Calculated properties

With PBEsol, we obtain for the (111) L12 Zr3Al surface (film thickness 5.0 Å) a mean NN distance of 2.892 Å, an extent of the slab's atomic coordinates along the surface normal of 2.451 Å and a minimum atomic pair distance r_min of 2.890 Å.
With PBEsol, we obtain for the (100) CaFe2P2 surface (I4/mmm, tetragonal) (film thickness 3.8 Å) a mean NN distance of 2.332 Å, an extent of the slab's atomic coordinates along the surface normal of 2.057 Å and a minimum atomic pair distance r_min of 2.205 Å.
With PBE, we obtain for the (110) zinc blende GaN surface (film thickness 9.6 Å) a mean NN distance of 1.925 Å, an extent of the slab's atomic coordinates along the surface normal of 8.114 Å and a minimum atomic pair distance r_min of 1.863 Å.
With PBE, we obtain for the (001) KNa2AuO2 surface (Pnnm, orthorhombic) (film thickness 5.9 Å) a mean NN distance of 2.233 Å, an extent of the slab's atomic coordinates along the surface normal of 4.077 Å and a minimum atomic pair distance r_min of 2.041 Å.
Calculations on a two-dimensional crystal of NbSnPtSe2S4 with PBEsol yield a mean NN distance of 2.469 Å, a thickness between the outermost atoms of 3.421 Å, a lattice constant a of 3.534 Å, a lattice parameter b of 18.10 Å, an average distance from S to its 3 nearest neighbors of 2.487 Å and an average distance from Se to its 3 nearest neighbors of 2.600 Å.
Calculations on a two-dimensional crystal of Sb2Te3 (R-3m, rhombohedral) (3 layers thick) with PBE+D3(BJ) yield a mean NN distance of 3.029 Å, a thickness between the outermost atoms of 27.41 Å and an average spacing between adjacent layers of 10.02 Å.
With PBEsol, we obtain for a slab cut parallel to the (110) plane of InAs (about 11 Å thick, with antimony in place of the outermost arsenic) a mean NN distance of 2.639 Å, a thickness between the outermost atoms of 9.596 Å and a distance from a substituted site to the nearest host atom in the film of 2.747 Å.
With PBEsol, we obtain for the (001) surface of TaW6 (C2/m) (21.1 Å film) a mean NN distance of 2.691 Å, an extent of the slab's atomic coordinates along the surface normal of 19.65 Å and a minimum atomic pair distance r_min of 2.590 Å.
With r2SCAN, we obtain for the (010) surface of Cu2GeSe3 (Cc) (6.0 Å film) a mean NN distance of 2.368 Å, an extent of the slab's atomic coordinates along the surface normal of 4.473 Å and a minimum atomic pair distance r_min of 2.339 Å.
Calculations on the (11-20) NbMoCN surface (P3m1, trigonal) (film thickness 5.9 Å) with PBE yield a mean NN distance of 2.068 Å, an extent of the slab's atomic coordinates along the surface normal of 4.174 Å and a minimum atomic pair distance r_min of 2.014 Å.
Calculations on the (11-20) Ga2NP surface (R3m, rhombohedral) (film thickness 5.3 Å) with PBE yield a mean NN distance of 2.031 Å, an extent of the slab's atomic coordinates along the surface normal of 4.380 Å and a minimum atomic pair distance r_min of 1.881 Å.
Calculations on the (100) surface of Zn2CdO3 (Cmc21) (15.4 Å film) with PBE yield a mean NN distance of 2.000 Å, an extent of the slab's atomic coordinates along the surface normal of 13.90 Å and a minimum atomic pair distance r_min of 1.873 Å.
With rVV10, we obtain for a two-dimensional crystal of α-SnSe (3 layers thick) a mean NN distance of 2.790 Å, a thickness between the outermost atoms of 14.80 Å and an average spacing between adjacent layers of 5.935 Å.
With PBEsol, we obtain for a (010) film of BaSr (about 13 Å thick ({110} on the underlying cubic axes), with Ca for the outermost Ba) a mean NN distance of 3.929 Å, a thickness between the outermost atoms of 9.758 Å and a distance from a substituted site to the nearest host atom in the film of 3.862 Å.
With PBE, we obtain for the (11-20) Ga2AlP3 surface (P3m1, trigonal) (film thickness 5.8 Å) a mean NN distance of 2.358 Å, an extent of the slab's atomic coordinates along the surface normal of 4.313 Å and a minimum atomic pair distance r_min of 2.337 Å.
Calculations on the (010) TiGeSi surface (Fdd2, orthorhombic) (film thickness 8.5 Å) with LDA yield a mean NN distance of 2.528 Å, an extent of the slab's atomic coordinates along the surface normal of 6.636 Å and a minimum atomic pair distance r_min of 2.509 Å.